compound, symmetry, method, remark, alloy formation enthalpy from the P4/mmm parent compounds Li2HfZn3 and Li2HfIn3 [meV/atom]
Li2HfZn2In, I4/mmm, PBEsol, doubtful, 4.310